First-principles data

r²SCAN+rVV10 predicts that a surface Ru atom (bonded to 6 Al and 4 Ru, and to Cl of the adsorbate; level with the adsorbate-free surface's top heavy atom; one of 2 alike) beside intact adsorbed MoO2Cl2 on bare RuAl(110) (coverage 1.00 per nm²) (remark: partly dissociated, with a bond stretched by over 18%; at best metastable, as a reacted form is lower) has a minimum Ru–Al bond length of 2.52 Å, a longest Ru-Al bond distance of 2.62 Å, a shortest Ru–Ru bond length of 2.87 Å, a largest bond length d(Ru–Ru) of 3.05 Å and a d(Ru–Cl_ads) of 2.68 Å.